Calculated properties

wurtzite ZnO (P63mc), Cu replacing Zn neighboring Na replacing Zn, charge q = 0, electron spin 1, symmetry ≈ Cs by r2SCAN on HSE06 geometries => net unpaired spin on all copper atoms combined 0.90 electrons, net unpaired spin on all sodium atoms combined 0.00 electrons, net unpaired spin on all oxygen atoms combined 1.00 electrons, net unpaired spin on all zinc atoms combined 0.10 electrons